Relaxed structures from a DFT study of PH3 adsorbed on bare Si(111), with adatoms and rest atoms (2×2)

They can include metastable forms and reference structures, such as a clean host or a free molecule. Learned potentials proposed many of the starting structures, and made any amorphous part.

A slab (H15PSi75), relaxed in r2SCAN+rVV10 with the first 36 atoms held:
91
Lattice="13.3149 0 0 -6.6574 11.531 0 0 0 27" pbc="T T F"
H 2.221 0.004 5
H 8.894 0.004 5.002
H 5.543 1.939 5.002
H 12.199 1.91 5.002
H 2.236 3.848 5.002
H 8.879 3.847 5
H -1.115 5.782 5.002
H 5.541 5.754 5.002
H -4.421 7.691 5.002
H 2.221 7.691 5
H -1.116 9.598 5.002
H 5.543 9.626 5.002
Si 2.219 0 6.497
Si 8.877 0 6.497
Si -1.11 1.922 6.497
Si 5.548 1.922 6.497
Si 2.219 3.844 6.497
Si 8.877 3.844 6.497
Si -1.11 5.766 6.497
Si 5.548 5.766 6.497
Si -4.438 7.687 6.497
Si 2.219 7.687 6.497
Si -1.11 9.609 6.497
Si 5.548 9.609 6.497
Si 0 0 7.282
Si 6.657 0 7.282
Si 3.329 1.922 7.282
Si 9.986 1.922 7.282
Si 0 3.844 7.282
Si 6.657 3.844 7.282
Si -3.329 5.766 7.282
Si 3.329 5.766 7.282
Si 0 7.687 7.282
Si 6.657 7.687 7.282
Si -3.329 9.609 7.282
Si 3.329 9.609 7.282
Si 3.297 1.859 9.63
Si 9.955 1.988 9.63
Si 6.73 3.85 9.63
Si 9.953 5.709 9.614
Si 3.29 5.828 9.63
Si 0.068 7.689 9.614
Si 3.29 9.55 9.63
Si -3.361 9.669 9.614
Si -6.585 11.529 9.63
Si 6.659 0.002 9.67
Si 0.001 3.845 9.67
Si 6.658 7.689 9.671
Si -2.219 7.689 10.038
Si 11.096 0.001 10.068
Si 4.439 3.845 10.068
Si 1.104 1.935 10.519
Si 7.761 1.912 10.519
Si -2.202 3.852 10.522
Si 1.097 5.757 10.521
Si 7.766 5.784 10.522
Si 4.452 7.689 10.52
Si 1.097 9.621 10.521
Si 7.766 9.594 10.521
Si -2.202 11.526 10.521
Si 11.099 0.006 12.34
Si 4.442 3.85 12.34
Si -2.217 7.692 12.268
Si 1.184 1.802 12.927
Si 7.839 2.047 12.927
Si 10.959 3.859 12.929
Si 7.849 5.655 12.929
Si 1.17 5.893 12.928
Si 4.297 7.692 12.927
Si 1.171 9.487 12.927
Si -5.468 9.726 12.928
Si -2.356 11.524 12.928
Si 12.152 1.838 13.452
Si 5.493 2.013 13.452
Si 2.326 3.851 13.452
Si 5.502 5.678 13.452
Si -1.185 5.902 13.461
Si -4.283 7.69 13.461
Si -1.184 9.481 13.46
Si 5.5 9.705 13.452
Si 2.325 11.529 13.452
Si 2.223 -0.001 14.034
Si 8.88 3.849 14.034
Si 2.217 7.69 14.034
Si 11.097 0.003 14.734
Si 4.44 3.846 14.734
Si -2.217 7.692 14.754
P -2.192 7.721 17.172
H -0.928 7.728 17.794
H -2.802 8.819 17.81
H -2.809 6.651 17.85

A slab (H15PSi75), relaxed in r2SCAN+rVV10 with the first 36 atoms held:
91
Lattice="13.3149 0 0 -6.6574 11.531 0 0 0 27" pbc="T T F"
H 2.221 0.004 5
H 8.894 0.004 5.002
H 5.543 1.939 5.002
H 12.199 1.91 5.002
H 2.236 3.848 5.002
H 8.879 3.847 5
H -1.115 5.782 5.002
H 5.541 5.754 5.002
H -4.421 7.691 5.002
H 2.221 7.691 5
H -1.116 9.598 5.002
H 5.543 9.626 5.002
Si 2.219 0 6.497
Si 8.877 0 6.497
Si -1.11 1.922 6.497
Si 5.548 1.922 6.497
Si 2.219 3.844 6.497
Si 8.877 3.844 6.497
Si -1.11 5.766 6.497
Si 5.548 5.766 6.497
Si -4.438 7.687 6.497
Si 2.219 7.687 6.497
Si -1.11 9.609 6.497
Si 5.548 9.609 6.497
Si 0 0 7.282
Si 6.657 0 7.282
Si 3.329 1.922 7.282
Si 9.986 1.922 7.282
Si 0 3.844 7.282
Si 6.657 3.844 7.282
Si -3.329 5.766 7.282
Si 3.329 5.766 7.282
Si 0 7.687 7.282
Si 6.657 7.687 7.282
Si -3.329 9.609 7.282
Si 3.329 9.609 7.282
Si 3.297 1.859 9.63
Si 9.955 1.988 9.63
Si 6.73 3.85 9.63
Si 9.953 5.709 9.614
Si 3.29 5.828 9.63
Si 0.068 7.689 9.614
Si 3.289 9.55 9.63
Si -3.362 9.669 9.614
Si -6.585 11.529 9.63
Si 6.658 0.002 9.67
Si 0.001 3.845 9.67
Si 6.658 7.689 9.67
Si -2.218 7.689 10.038
Si 11.096 0.001 10.069
Si 4.438 3.845 10.067
Si 1.103 1.935 10.519
Si 7.761 1.912 10.519
Si -2.203 3.852 10.521
Si 1.096 5.757 10.521
Si 7.765 5.784 10.521
Si 4.452 7.689 10.519
Si 1.096 9.621 10.521
Si 7.765 9.594 10.521
Si -2.203 11.526 10.521
Si 11.098 0.006 12.34
Si 4.441 3.85 12.339
Si -2.218 7.692 12.268
Si 1.183 1.801 12.927
Si 7.839 2.047 12.927
Si 10.958 3.859 12.928
Si 7.848 5.655 12.928
Si 1.169 5.893 12.928
Si 4.296 7.692 12.927
Si 1.171 9.487 12.928
Si -5.469 9.726 12.928
Si -2.358 11.523 12.928
Si 12.152 1.838 13.453
Si 5.492 2.013 13.45
Si 2.325 3.85 13.45
Si 5.501 5.678 13.451
Si -1.186 5.902 13.461
Si -4.284 7.69 13.461
Si -1.186 9.48 13.46
Si 5.5 9.705 13.452
Si 2.325 11.529 13.452
Si 8.879 3.849 14.033
Si 2.216 7.69 14.034
Si -4.436 11.529 14.035
Si 11.097 0.003 14.734
Si 4.439 3.846 14.732
Si -2.219 7.692 14.754
P -2.268 7.687 17.171
H -2.904 6.591 17.788
H -2.93 8.759 17.802
H -1.04 7.696 17.864

A slab (H15PSi75), relaxed in r2SCAN+rVV10 with the first 36 atoms held:
91
Lattice="13.3149 0 0 -6.6574 11.531 0 0 0 27" pbc="T T F"
H 2.221 0.004 5
H 8.894 0.004 5.002
H 5.543 1.939 5.002
H 12.199 1.91 5.002
H 2.236 3.848 5.002
H 8.879 3.847 5
H -1.115 5.782 5.002
H 5.541 5.754 5.002
H -4.421 7.691 5.002
H 2.221 7.691 5
H -1.116 9.598 5.002
H 5.543 9.626 5.002
Si 2.219 0 6.497
Si 8.877 0 6.497
Si -1.11 1.922 6.497
Si 5.548 1.922 6.497
Si 2.219 3.844 6.497
Si 8.877 3.844 6.497
Si -1.11 5.766 6.497
Si 5.548 5.766 6.497
Si -4.438 7.687 6.497
Si 2.219 7.687 6.497
Si -1.11 9.609 6.497
Si 5.548 9.609 6.497
Si 0 0 7.282
Si 6.657 0 7.282
Si 3.329 1.922 7.282
Si 9.986 1.922 7.282
Si 0 3.844 7.282
Si 6.657 3.844 7.282
Si -3.329 5.766 7.282
Si 3.329 5.766 7.282
Si 0 7.687 7.282
Si 6.657 7.687 7.282
Si -3.329 9.609 7.282
Si 3.329 9.609 7.282
Si 0.072 0.003 9.625
Si 3.295 1.864 9.627
Si 9.953 1.982 9.627
Si 6.729 3.844 9.625
Si 9.952 5.705 9.624
Si 3.293 5.829 9.625
Si 0.069 7.689 9.627
Si 3.293 9.549 9.625
Si -3.362 9.673 9.625
Si 6.659 0.002 9.668
Si 0.001 3.846 9.668
Si 6.659 7.689 9.664
Si 4.44 3.848 10.068
Si -2.222 7.688 10.069
Si 4.44 11.529 10.068
Si 4.455 0.003 10.519
Si 1.104 1.937 10.519
Si 7.761 1.91 10.519
Si -2.203 3.844 10.519
Si 1.102 5.755 10.519
Si 7.761 5.779 10.51
Si 4.454 7.689 10.511
Si 1.102 9.623 10.519
Si 7.761 9.599 10.511
Si 11.101 0.005 12.337
Si 4.444 3.853 12.336
Si -2.217 7.694 12.337
Si 4.297 0.004 12.923
Si 1.185 1.801 12.923
Si 7.841 2.049 12.924
Si 10.954 3.849 12.923
Si 7.842 5.647 12.908
Si 1.183 5.893 12.924
Si 4.299 7.692 12.91
Si 1.185 9.489 12.923
Si -5.475 9.734 12.91
Si 8.989 0.003 13.448
Si 12.154 1.832 13.448
Si 5.496 2.021 13.447
Si 2.331 3.848 13.448
Si -1.163 5.864 13.448
Si -1.162 9.52 13.449
Si 5.505 5.689 13.454
Si -4.341 7.691 13.455
Si 5.503 9.695 13.455
Si 8.875 3.853 14.031
Si 2.228 7.691 14.031
Si -4.44 11.528 14.031
Si 4.446 3.855 14.731
Si -2.226 7.69 14.732
Si 4.445 11.527 14.731
P 6.682 7.651 16.111
H 7.306 6.578 16.797
H 5.493 7.613 16.883
H 7.298 8.665 16.887

A slab (H15PSi75), relaxed in r2SCAN+rVV10 with the first 36 atoms held:
91
Lattice="13.3149 0 0 -6.6574 11.531 0 0 0 27" pbc="T T F"
H 2.221 0.004 5
H 8.894 0.004 5.002
H 5.543 1.939 5.002
H 12.199 1.91 5.002
H 2.236 3.848 5.002
H 8.879 3.847 5
H -1.115 5.782 5.002
H 5.541 5.754 5.002
H -4.421 7.691 5.002
H 2.221 7.691 5
H -1.116 9.598 5.002
H 5.543 9.626 5.002
Si 2.219 0 6.497
Si 8.877 0 6.497
Si -1.11 1.922 6.497
Si 5.548 1.922 6.497
Si 2.219 3.844 6.497
Si 8.877 3.844 6.497
Si -1.11 5.766 6.497
Si 5.548 5.766 6.497
Si -4.438 7.687 6.497
Si 2.219 7.687 6.497
Si -1.11 9.609 6.497
Si 5.548 9.609 6.497
Si 0 0 7.282
Si 6.657 0 7.282
Si 3.329 1.922 7.282
Si 9.986 1.922 7.282
Si 0 3.844 7.282
Si 6.657 3.844 7.282
Si -3.329 5.766 7.282
Si 3.329 5.766 7.282
Si 0 7.687 7.282
Si 6.657 7.687 7.282
Si -3.329 9.609 7.282
Si 3.329 9.609 7.282
Si 3.305 1.881 9.62
Si 9.951 1.978 9.629
Si 6.723 3.843 9.629
Si 9.95 5.705 9.63
Si 3.295 5.822 9.629
Si 0.066 7.685 9.629
Si 3.294 9.548 9.63
Si -3.354 9.647 9.618
Si -6.612 11.528 9.617
Si -0.013 3.863 9.662
Si 6.643 7.664 9.661
Si 0.023 11.53 9.662
Si 4.443 3.852 10.102
Si -2.216 7.674 10.096
Si 4.425 11.528 10.097
Si 7.752 9.584 10.45
Si 1.096 1.942 10.454
Si 7.76 1.912 10.524
Si -2.21 3.841 10.526
Si 1.103 5.755 10.524
Si 7.76 5.774 10.528
Si 4.448 7.685 10.528
Si 1.102 9.616 10.526
Si -2.195 11.529 10.455
Si 4.438 3.844 12.375
Si -2.222 7.67 12.37
Si 4.423 11.52 12.37
Si 4.498 -0.001 12.845
Si 1.078 1.974 12.844
Si 7.73 9.547 12.841
Si 7.839 2.026 12.927
Si 10.951 3.85 12.931
Si 7.817 5.633 12.934
Si 1.163 5.88 12.927
Si 4.298 7.665 12.934
Si 1.187 9.488 12.931
Si -4.443 11.524 13.341
Si 12.093 1.818 13.494
Si 5.509 2.062 13.506
Si 2.359 3.88 13.505
Si 5.483 5.655 13.481
Si -1.173 5.857 13.473
Si -4.303 7.634 13.504
Si -1.144 9.46 13.495
Si 5.433 9.7 13.505
Si 2.33 11.523 13.473
Si 8.869 3.834 14.023
Si 2.214 7.676 14.023
Si 11.07 0.001 14.873
Si 4.444 3.856 14.902
Si -2.208 7.666 14.871
P 2.218 0.006 15.626
H 0.946 0.003 16.231
H 2.849 1.12 16.214
H -3.794 10.445 16.237

A slab (H15PSi75, net moment 2 μB), relaxed in r2SCAN+rVV10 with the first 36 atoms held:
91
Lattice="13.3149 0 0 -6.6574 11.531 0 0 0 27" pbc="T T F"
H 2.221 0.004 5
H 8.894 0.004 5.002
H 5.543 1.939 5.002
H 12.199 1.91 5.002
H 2.236 3.848 5.002
H 8.879 3.847 5
H -1.115 5.782 5.002
H 5.541 5.754 5.002
H -4.421 7.691 5.002
H 2.221 7.691 5
H -1.116 9.598 5.002
H 5.543 9.626 5.002
Si 2.219 0 6.497
Si 8.877 0 6.497
Si -1.11 1.922 6.497
Si 5.548 1.922 6.497
Si 2.219 3.844 6.497
Si 8.877 3.844 6.497
Si -1.11 5.766 6.497
Si 5.548 5.766 6.497
Si -4.438 7.687 6.497
Si 2.219 7.687 6.497
Si -1.11 9.609 6.497
Si 5.548 9.609 6.497
Si 0 0 7.282
Si 6.657 0 7.282
Si 3.329 1.922 7.282
Si 9.986 1.922 7.282
Si 0 3.844 7.282
Si 6.657 3.844 7.282
Si -3.329 5.766 7.282
Si 3.329 5.766 7.282
Si 0 7.687 7.282
Si 6.657 7.687 7.282
Si -3.329 9.609 7.282
Si 3.329 9.609 7.282
Si 0.042 0.005 9.619
Si 3.306 1.89 9.618
Si 9.952 1.975 9.626
Si 6.722 3.839 9.627
Si 9.947 5.701 9.631
Si 3.303 5.824 9.626
Si 0.079 7.691 9.631
Si 3.303 9.553 9.627
Si -3.356 9.66 9.624
Si 6.686 0.004 9.664
Si -0.012 3.868 9.661
Si 6.643 7.665 9.664
Si 11.085 0.001 10.116
Si 4.446 3.855 10.115
Si -2.212 7.678 10.065
Si 4.468 0.008 10.458
Si 1.096 1.948 10.456
Si 7.765 1.915 10.535
Si -2.209 3.84 10.525
Si 1.111 5.757 10.524
Si 7.758 5.772 10.528
Si 4.448 7.688 10.536
Si 1.111 9.622 10.529
Si 7.748 9.588 10.457
Si -2.204 7.671 12.341
Si 4.451 3.854 12.38
Si 4.43 11.529 12.381
Si 1.074 1.989 12.845
Si 4.501 0.025 12.855
Si 7.849 2.022 12.939
Si 10.955 3.833 12.931
Si 7.809 5.622 12.937
Si 1.193 5.884 12.931
Si 4.314 7.672 12.939
Si 1.22 9.506 12.938
Si 7.717 9.567 12.854
Si 2.215 0.009 13.346
Si -1.151 5.841 13.443
Si 9.023 0.007 13.52
Si 12.095 1.802 13.52
Si 5.519 2.087 13.526
Si 2.382 3.881 13.518
Si 5.475 5.648 13.516
Si -4.309 7.638 13.465
Si -1.127 9.477 13.466
Si 5.422 9.721 13.528
Si 8.877 3.836 14.032
Si 2.228 7.685 14.032
Si -2.202 7.662 14.758
Si 11.087 0.004 14.958
Si 4.445 3.856 14.951
P 2.16 0.095 15.627
H 0.865 0.113 16.185
H 2.773 1.232 16.189
H -3.875 10.562 16.308
